Calculated properties

At the r²SCAN+rVV10 level, monoclinic Hf0.5Zr0.5O2 of space group P21/c doped with Gd (12.5% of cation sites) and Si (6.25% of cation sites), compensated by vacancies on 3.12% of O sites (zero pressure, one Hf13Zr13Gd4Si2O62 SQS) (remark: not checked against measurements; a more distorted form of the stress-free polar phase is lower) shows an E − E_Pca2_1 of 1.7 meV per formula unit.
At the r2SCAN level, an O atom (bonded to 4 Zn; 3.14 Å from the defect) at interstitial H (charge -1; as a hydroxyl; nearest metals Zn at 2.5 Å, Zn at 2.6 Å, In at 2.7 Å, In at 2.8 Å and Zn at 2.9 Å) in In-Ga-Zn oxide (amorphous, 1:1:4 metal atomic ratio) (remark: such values missed their lab check; a learned potential made the glass; it may ionize in a larger cell; metals trap two of the electrons, and in HSE06 such forms are almost never as stable as charge +1; the sign means little, as η is near 1) shows a ¹⁷O QCC (C_Q) of -1.87 MHz and an asymmetry parameter η of the electric field gradient tensor of 0.95.
At the RPBE at r²SCAN's lattice level, H_i-Bi_Si in elemental silicon-I (charge 0, C3v symmetry, local vibrational mode: the 2nd highest of 2, a bend or wag of H across its bond to Si, 2-fold degenerate) shows an ω_harm (64-site cell, 1 k-point) of 774 1/cm.
According to r2SCAN, the polar Pca2₁ phase of HfO2 with 3.12 cat.% Sr and compensating vacancies on 1.56% of O sites (one Hf31SrO63 quasi-random supercell as a single-domain (111) film, equibiaxial strain of +2%, Voigt axes set with 1 on the long axis and 3 on the polarization vector counted from the fluorite structure) (remark: not checked against measurements) has an elastic constant C44 of 83 GPa, an elastic constant C55 of 60 GPa and an elastic constant C66 of 102 GPa.
At the RPBE//rev-vdW-DF2 level, SiC(ads) → C(ads) + Si(ads) on RhAl(110) with Al/Rh termination (remark: not checked against measurements) shows a surface reaction energy ΔE, each adsorbate in its own cell of 0.51 eV.
According to RPBE//rev-vdW-DF2, the reaction Ir(MeCp)(chd)* → Ir(cyclo[C(CH2)CHCHCHCH])(chd)* + H* on Ir(111) (chd: 1,3-cyclohexadiene) (remark: this method puts whole depositions too far uphill) has a surface reaction energy ΔE, each adsorbate in its own cell of -1.71 eV.
According to r²SCAN with spin–orbit coupling + a Boltzmann size-effect model, YAu2 (I4/mmm) (averaged over orientations, single crystal with fully diffuse surfaces) (remark: not checked against measurements; its bulk resistivity comes from a calculation that missed its lab check) has a square-wire resistivity at 295 K and 5 nm linewidth of 45.1 μΩ·cm, a square-wire resistivity at 295 K and 10 nm linewidth of 28.7 μΩ·cm, a square-wire resistivity at 295 K and 20 nm linewidth of 20.4 μΩ·cm and a square-wire resistivity at 295 K and 50 nm linewidth of 15.5 μΩ·cm.
At the ωB97X-D3(BJ) level, gaseous Sc(CH3CH(CH3)O)Cl2 shows a dipole moment μ of 3.90 D.
At the ωB97M-V//ωB97X-D3(BJ) level, gaseous SnMeBr2 (name: dibromo(methyl)tin) (remark: not checked against measurements) shows a vertical IE of 8.49 eV, an ionization energy (adiabatic) of 7.58 eV, an electron affinity (vertical) of 2.46 eV, an electron affinity E(optimized neutral) − E(optimized anion) of 3.18 eV and a vertical photodetachment energy of the anion of 3.60 eV.
According to scalar-relativistic r²SCAN, a pair of neutral Fe and Sn atoms in vacuum (state: lowest found, ratio: interaction energy / unscreened nuclear repulsion energy) (remark: not checked against measurements) has a ratio of the interatomic potential to the unscreened nuclear Coulomb repulsion at 0.3 Å of 0.132, a ratio of the interatomic potential to the unscreened nuclear Coulomb repulsion at 0.35 Å of 0.104, a ratio of the interatomic potential to the unscreened nuclear Coulomb repulsion at 0.4 Å of 0.0828, a ratio of the interatomic potential to the unscreened nuclear Coulomb repulsion at 0.45 Å of 0.0673, a ratio of the interatomic potential to the unscreened nuclear Coulomb repulsion at 0.5 Å of 0.0545 and a ratio of the interatomic potential to the unscreened nuclear Coulomb repulsion at 0.6 Å of 0.0347.
According to r²SCAN+rVV10, the etch step HCl(g) → Cl (on 3 In) + H (on 1 O) (HCl splitting its H-Cl bond, starting over In and O) on fluorinated bixbyite In2O3(111), with 3.4 bridging F per nm² (1.78 nm² cell) (remark: not checked against measurements; no saddle was found; the barrier from the intact adsorbed state is unknown) has an E_a from the start of the path of 0.00 eV.
At the transition-state theory on rev-vdW-DF2//r²SCAN+rVV10 level, Mo(C6H6)2 adsorbed on a full inhibitor layer of acetylacetone (enol) (bound by Hacac → C5H7O2* + ½ H2; 3.4 per nm²), less one molecule per cell, on bare (100) face of TiN (1.78 nm² surface unit cell, gas-phase pressure of 10 Pa) (remark: not checked against measurements; a structure isn't fully relaxed; its electronic state is in doubt; with estimated vibrations) shows a log10 θ_eq of the intact molecule at 250 °C, neglecting reactions of -9.1.
According to r2SCAN, an added K atom in a-Y2O3 (q = +1 e, averaged over the simulation cells) (remark: a learned potential made the glass) has a Bader net charge q_B of K at the initial site of the migration path of 0.77 e, a net magnetic moment (spin) before the hop of 0 μ_B, a nearest-neighbour distance of K in the initial state of migration of 2.51 Å and an elastic strain energy of the glass network at the start of migration of -0.66 eV.
According to a collision-limit estimate on CCSD(T)//PBE0-D3(BJ), the gas-phase reaction Mn(CF3)(CO)5 → Mn(CO)5 + CF3 (remark: not checked against measurements; a large T1 diagnostic) has a log10 k_∞ (s⁻¹), upper bound, 200 °C of -9.7, a log10 k_∞ (s⁻¹), upper bound, 300 °C of -4.8 and a log10 k_∞ (s⁻¹), upper bound, 400 °C of -1.4.
According to PBE0-D3(BJ)/SMD//B3LYP-D4, the aq. reaction producing SiH3(OH) + GeH4 from H2O + SiH3(GeH3) (undissociated solutes at 1 mol L⁻¹ in pure water, no explicit solvent molecules) (remark: checked against only a few measurements) has a Gibbs free energy change for the reaction at 25 °C of -51.5 kJ/mol.
At the detailed balance with unit sticking on rev-vdW-DF2 level, BH2N(C(CH3)(NCH3))(CH3) on Ru(0001) (remark: this method missed its lab check on binding energies) shows a base-10 logarithm of the desorption rate constant in s⁻¹ at 200 °C of -16.3, a base-10 logarithm of the desorption rate constant in s⁻¹ at 300 °C of -9.8 and a base-10 logarithm of the desorption rate constant in s⁻¹ at 400 °C of -5.3.
At the r2SCAN level, a free-standing 1.15 nm diameter [110] nanowire of Cu (Fm-3m) (23 atoms per repeat) (remark: this method missed its lab check on elements' work functions) shows a Φ of 4.52 eV.
According to B3LYP-D4/C-PCM, the eighth transition state in the aqueous cleavage of the Si-N bond of Si(NH2)3-NHSi(OH)3 (a cluster model of silicon nitride) by HF with H3O⁺ (3 further explicit waters, etchant at 1 mol/L, its parts already together, associative path; at this point: Si-N breaks) has a r(Si–N_leaving) of 2.821 Å and a magnitude of the imaginary frequency ν‡ of 82 1/cm.
According to rev-vdW-DF2 on r²SCAN+rVV10 geometries, the reaction Si-CH3 + HF → Si-F + CH4 of one molecule with one Si-CH3 bond in porous organosilicate glass (SiCOH) with two methyl groups to three Si (modelled as Si27C18O45H54) (lowest found in a search over such bonds) (remark: the same calculation in r2SCAN+rVV10 missed its lab check on reaction energies; the glass is a bond-switching model) has a reaction energy (relative to the gas-phase molecule and pristine glass, by-product in the gas phase, negative if exothermic) of -1.57 eV.
According to optB88-vdW//rev-vdW-DF2, the surface reaction SiICH2CHCH2(a) → CH2CHCH2(a) + SiI(a) over Si-terminated PtSi(011) (axes b < a < c) (remark: the same calculation in rev-vdW-DF2 missed its lab check) has an activation barrier relative to the adsorbed reactant of 0.57 eV.
According to rev-vdW-DF2//r²SCAN+rVV10, the removal of one surface atom as GeCl4(g) on Si0.5Ge0.5(100)-(2×1), one H per dimer atom, with 6.5 H per nm² then replaced by Cl (periodic surface cell, 1.23 nm² in area) (remark: not checked against measurements; an upper bound; one random arrangement of the alloy) has an E_removal (easiest site found, any ligands from the surface) of 6.21 eV.
At the PBEsol on HSE06 geometries level, v_Al-F_O in alpha-aluminum(III) oxide (R-3c, no. 167) (charge -1, spin 1/2, about C1 symmetry, nucleus: F with 3 Al at 1.84 to 2.05 Å, part of the defect, 3.1 Å from the atom with the most spin) (remark: in a test radical the isotropic part was over 25% off the all-electron value) shows an isotropic part of the fluorine-19 hyperfine coupling of -3.39 MHz and a ¹⁹F axial hyperfine parameter (A∥ − a_iso)/2 of 1.82 MHz.
According to ωB97M-V/C-PCM//B3LYP-D4, the aqueous reaction HF + Si(NH2)3(NHSi(OH)3) → SiF(NH2)3 + Si(OH)3(NH2) (undissociated molecules at 1 mol/L in pure water, no explicit solvent) (remark: checked against only a few measurements) has a Gibbs free energy change for the reaction at 25 °C of -86.9 kJ/mol.
At the PBE0-D3(BJ)//ωB97X-D3(BJ) level, the gas-phase dissociative ionization e⁻ + tBuSH → CH3C(CH2)(CH3)SH⁺ (rearranged) + H + 2 e⁻ (parent molecule: tert-butanethiol) (remark: not checked against measurements) shows a thermodynamic energy threshold E_thr at 0 K of 10.25 eV.